Simulation summary

LAK on r²SCAN geometries predicts that an O atom (bonded to 3 In and 1 Ga; 2.86 Å from the defect) at interstitial H (charge +1; as a hydroxyl; nearest metals In at 2.6 Å, In at 2.6 Å, In at 2.8 Å, Ga at 3.3 Å and In at 3.3 Å) in amorphous InGaZnO4 (remark: such values missed their lab check; a learned potential made the glass) has a quadrupole coupling C_Q of ¹⁷O of 4.43 MHz.